DFT results

formula	symmetry	system	lab value	theory	remark	result
impurity atom of mercury in the Al6Ga29In1N36 lattice	-	-	-	VASP (PBE+U)	-	hole-capture barrier energy 0.437 eV; Cn,rad 0.315 10⁻¹³ cm³/s
Na2SnCl6	R3	-	-	DFT-r2SCAN	-	electron effective mass m* 1.33 m0
LuY2Pt	Pnma	H_i center	-	DFT-r2SCAN	-	E_bind (single H interstitial) 1.18 eV; ΔV_rel(H_i) 0.6 Å3; difference in total cell magnetic moment (with minus without one interstitial H atom) -1.37 Bohr magnetons
Cu at the Ga site of OFF-type silica containing 0 Ge	-	-	-	r2SCAN-D4	-	E_bind(CO) 151 kJ mol⁻¹; E_bind(N2) 70.8 kJ mol⁻¹; E_bind(CO2) 43.0 kJ mol⁻¹; restricting pore diameter 5.5 Å
Si: silicon with 1 C and 2 Si added, structure dfbdc1	-	-	-	DFT-r2SCAN	-	energy referenced to the starting point -4.41 eV
zircon-type LuPO4	I41/amd	-	band gap 8.27 eV (approximate value)	DFT-HSE06	-	calculated band-gap energy 8.03 eV
SmRu2Be2	Fddd	nonmagnetic calculation	-	DFT-r2SCAN	-	crystallographic density Dx 7.82 g/cc; D(EF) 0.533 per eV per atom
Rh2BeSi	P4/mmm	-	-	DFT-r2SCAN	-	mean atomic volume 11.6 Å^3/atom
magnesium carbodiimide (MgCN2)	R-3m	-	-	DFT-HSE06	-	calculated band-gap energy 5.08 eV
ordered CsI0.5Br0.5	Fm-3m	-	-	r2SCAN+rVV10	-	mean atomic volume 43.0 Å^3/atom
Cs2Cu9Te2Se5	I4mm	-	-	DFT-r2SCAN	-	crystallographic density Dx 6.42 g/cc; energy above the lowest-energy combination of other phases 15 meV/atom; cohesive energy 3.39 eV per atom; D(EF) 0.36 per eV per atom
CuGaSe2, doped with 10^16 cm⁻³ Be, grown at 950 °C with anion share 0.5 and copper share 1	-	-	-	our DFT code (r2SCAN)	-	acceptor ionization energy 0.0408 eV; chemical-potential supersaturation -1.31 eV
thallium magnesium trichloride (TlMgCl3)	Pnma	-	-	DD-r2SCANH with spin-orbit coupling	-	lowest direct band-to-band transition energy minus band gap in DD-r2SCANH 0.00 eV
Mo3As4	C2/m	-	-	DFT-r2SCAN	-	crystallographic density Dx 7.97 g/cc; energy above the lowest-energy combination of other phases 76 meV/atom; cohesive energy 4.28 eV per atom; D(EF) 0.42 per eV per atom
CdBeSiSe4	I-4	-	-	r2SCAN+rVV10	-	total magnetic moment per atom 0.00 μB per atom
BaSr4O5	C2/m	-	-	DFT-r2SCAN	-	E_form -2.92 eV per atom
10^20.7 cm⁻³ Mg-doped GaSb from growth at 700 °C and anion share 0.79	-	-	-	VASP (PBEsol with hybrid band edges)	-	log10 of the free hole concentration p in cm⁻³ 19.95; acceptor ionization energy 0.0102 eV; log₁₀ solid solubility (cm⁻³) 19.50
Ho2Mo2C3	C2/m	-	-	DFT-r2SCAN	4f moments left out	total magnetic moment per atom 0.00 μB per atom
Na3TaO4	C2/c	-	-	r2SCAN+rVV10	-	mean atomic volume 11.8 Å^3/atom
L10 PdZn(101) surface	-	-	-	PET-MAD, on a structure that it relaxed and DFT didn't	-	MLIP adsorption energy E_ads of H at the MLIP-relaxed geometry -0.23 eV; CO adsorption energy from relaxation with a machine-learned potential -0.90 eV; hydrogen adsorption energy minus CO adsorption energy, relaxed and evaluated with a machine-learning interatomic potential 0.67 eV
10^18 cm⁻³ N-doped Cu2O from growth at 700 °C and anion share 1	-	-	-	our DFT code (r2SCAN)	-	log10 of the free hole concentration p in cm⁻³ 19.39; log₁₀ of the concentration of compensating charges in cm⁻³ 14.71; chemical-potential supersaturation 0.403 eV
delta-molybdenum mononitride	P6_3mc	-	MoN (hexagonal): density 9.2 g/cm³ (298 K)	DFT-r2SCAN	-	crystallographic density Dx 9.09 g/cc; cohesive energy 5.72 eV per atom; D(EF) 0.34 per eV per atom
Cs2HfS3	Cmcm	-	-	DFT-HSE06	-	calculated Eg (direct) 3.00 eV; crystallographic density Dx 4.40 g/cc; energy above the lowest-energy combination of other phases -74 meV/atom
α-tricadmium tellurate(001) surface	-	-	-	the study of adsorption in HSE06 (starting from r2SCAN's structures)	-	E_ads(H) from HSE06 -0.17 eV
Zr5Sn13O36	P-1	-	-	DFT-r2SCAN	-	mean atomic volume 12.1 Å^3/atom
Zr3Si5–Si junction with doping density N = 3 × 10²⁰ cm⁻³	-	-	-	our DFT code (LDA)	-	n-type barrier height φBn -0.106 eV; interfacial separation energy 2.66 J m⁻²; Fermi level depth in the slab's bands 0.11 eV; log10 of the p-type specific contact resistance -8.39 Ω cm²
calcite-type AlBO3	R-3c	-	-	DFT-r2SCAN	-	hole self-trapping energy 0.62 eV; hole polaron level above the VBM 1.91 eV
Ag4O(SeO4)	I-4	-	-	DFT-r2SCAN	-	mean atomic volume 15.9 Å^3/atom
Cd primary knock-on atom in AlP strained by +1%	-	-	-	PBEsol with the dimer method	-	energy barrier for return 0.262 eV
Ra2WO5	Pnma	-	-	DFT-r2SCAN	-	calculated band-gap energy 3.16 eV
MoS2: monolayer MoS2 with 2 C and 1 O added, and 2 S removed, structure 7b5c67	-	-	-	our DFT code (PBEsol)	-	energy referenced to the starting point 0.11 eV
RaPd2P2(101) surface	P4/mmm	-	-	DFT-r2SCAN	-	surface energy 0.83 J m⁻²